Calculated properties

Q: What does PBEsol give for ZrO2 (polar orthorhombic, No. 29) doped with La on 3.12% of cation sites and H on 1.56% of anion sites (fully relaxed (zero stress), one Zr31LaO63H SQS realization, single ferroelectric domain, Voigt axes 1 ∥ long lattice vector and 3 ∥ P counted from fluorite) (remark: not checked against measurements)?
A: The elastic constant C11 is 350 GPa, the elastic constant C22 is 365 GPa, the elastic constant C33 is 353 GPa, the elastic constant C23 is 124 GPa, the elastic constant C13 is 109 GPa and the elastic constant C12 is 142 GPa.

Task: estimate the LDA result for HfO2:(Sc,V) in the polar Pca2₁ phase, on 9.38% and 9.38% of cation sites respectively (fully relaxed (zero stress), one Hf26Sc3V3O64 SQS realization, single ferroelectric domain, Voigt axes 1 ∥ long lattice vector and 3 ∥ P counted from fluorite) (remark: not checked against measurements).
Answer: elastic constant C11 318 GPa, elastic constant C22 352 GPa, elastic constant C33 360 GPa, elastic constant C23 116 GPa, elastic constant C13 88 GPa and elastic constant C12 107 GPa

Task: estimate the r²SCAN+rVV10 result for Hf0.5Zr0.5O2 (polar orthorhombic, No. 29) doped with Gd on 12.5% of cation sites and F on 6.25% of anion sites (fully relaxed (zero stress), one Hf14Zr14Gd4O60F4 SQS realization, single ferroelectric domain, Voigt axes 1 ∥ long lattice vector and 3 ∥ P counted from fluorite) (remark: not checked against measurements).
Answer: elastic constant C11 365 GPa, elastic constant C22 374 GPa, elastic constant C33 362 GPa, elastic constant C23 130 GPa, elastic constant C13 116 GPa and elastic constant C12 148 GPa

Q: What does r²SCAN+rVV10 give for Zn and Ge co-doped wurtzite GaN (12.5% and 12.5% of cation sites, respectively) (fully relaxed, single Ga36Zn6Ge6N48 SQS, single domain) (remark: not checked against measurements)?
A: The elastic constant C11 is 347 GPa, the elastic constant C12 is 133 GPa, the elastic constant C13 is 97 GPa, the elastic constant C33 is 382 GPa and the elastic constant C44 is 91 GPa.

Q: What does PBEsol give for polar orthorhombic (Pca21) HfO2 with Al on 3.12% of the cation sites and H on 1.56% of the anion sites (stress-free, one quasi-random Hf31AlO63H cell, single domain, axis 1 the long one and 3 along the polarization as counted from fluorite) (remark: not checked against measurements)?
A: The elastic constant C11 is 375 GPa, the elastic constant C22 is 388 GPa, the elastic constant C33 is 379 GPa, the elastic constant C23 is 128 GPa, the elastic constant C13 is 114 GPa and the elastic constant C12 is 146 GPa.

Q: What does HSE06 give for Ca-doped polar orthorhombic Hf0.75Zr0.25O2 (Pca2₁) with Ca on 3.12% of cation sites and charge-compensating vacancies on 1.56% of O sites (fully relaxed (zero stress), one Hf23Zr8CaO63 SQS realization, single ferroelectric domain, Voigt axes 1 ∥ long lattice vector and 3 ∥ P counted from fluorite) (remark: not checked against measurements)?
A: The elastic constant C11 is 361 GPa, the elastic constant C22 is 401 GPa, the elastic constant C33 is 400 GPa, the elastic constant C23 is 130 GPa, the elastic constant C13 is 107 GPa and the elastic constant C12 is 140 GPa.

Q: What does r²SCAN+rVV10 give for Hf0.5Zr0.5O2:(Mg,Nb) in the polar Pca2₁ phase, on 6.25% and 12.5% of cation sites respectively (fully relaxed (zero stress), one Hf13Zr13Nb4Mg2O64 SQS realization, single ferroelectric domain, Voigt axes 1 ∥ long lattice vector and 3 ∥ P counted from fluorite) (remark: not checked against measurements)?
A: The elastic constant C11 is 348 GPa, the elastic constant C22 is 381 GPa, the elastic constant C33 is 376 GPa, the elastic constant C23 is 122 GPa, the elastic constant C13 is 95 GPa and the elastic constant C12 is 132 GPa.

Q: What does LDA give for wurtzite ZnO with Ca on 25% of the cation sites ((0001) film at -2% biaxial strain, one quasi-random Zn36Ca12O48 cell, single domain) (remark: not checked against measurements)?
A: The elastic constant C11 is 178 GPa, the elastic constant C12 is 121 GPa, the elastic constant C13 is 111 GPa, the elastic constant C33 is 180 GPa and the elastic constant C44 is 27 GPa.

Q: What does PBEsol give for Hf0.5Zr0.5O2 (polar orthorhombic, No. 29) doped with La on 6.25% of cation sites and Cl on 3.12% of anion sites (fully relaxed (zero stress), one Hf15Zr15La2O62Cl2 SQS realization, single ferroelectric domain, Voigt axes 1 ∥ long lattice vector and 3 ∥ P counted from fluorite) (remark: not checked against measurements)?
A: The elastic constant C11 is 339 GPa, the elastic constant C22 is 337 GPa, the elastic constant C33 is 331 GPa, the elastic constant C23 is 116 GPa, the elastic constant C13 is 100 GPa and the elastic constant C12 is 139 GPa.

Task: estimate the HSE06 result for Y-doped polar orthorhombic Hf0.75Zr0.25O2 (Pca2₁) with Y on 12.5% of cation sites and charge-compensating vacancies on 3.12% of O sites (fully relaxed (zero stress), one Hf21Zr7Y4O62 SQS realization, single ferroelectric domain, Voigt axes 1 ∥ long lattice vector and 3 ∥ P counted from fluorite) (remark: not checked against measurements).
Answer: elastic constant C11 325 GPa, elastic constant C22 388 GPa, elastic constant C33 392 GPa, elastic constant C23 130 GPa, elastic constant C13 103 GPa and elastic constant C12 135 GPa

Task: estimate the r2SCAN result for Ba-doped polar orthorhombic HfO2 (Pca2₁) with Ba on 6.25% of cation sites and charge-compensating vacancies on 3.12% of O sites ((111) film, +2% biaxial strain, Hf30Ba2O62 SQS cell, single domain, axis 1 = long axis, axis 3 ∥ P (fluorite reference)) (remark: not checked against measurements; the polar phase is strongly distorted).
Answer: elastic constant C11 221 GPa, elastic constant C22 308 GPa, elastic constant C33 343 GPa, elastic constant C23 83 GPa, elastic constant C13 55 GPa and elastic constant C12 62 GPa

Q: What does r²SCAN+rVV10 give for polar orthorhombic HfO2 whose cation sites are 12.5% La and 6.25% Si, with 3.12% of the O sites vacant to compensate (fully relaxed (zero stress), one Hf26La4Si2O62 SQS realization, single ferroelectric domain, Voigt axes 1 ∥ long lattice vector and 3 ∥ P counted from fluorite) (remark: not checked against measurements)?
A: The elastic constant C11 is 300 GPa, the elastic constant C22 is 345 GPa, the elastic constant C33 is 332 GPa, the elastic constant C23 is 132 GPa, the elastic constant C13 is 102 GPa and the elastic constant C12 is 137 GPa.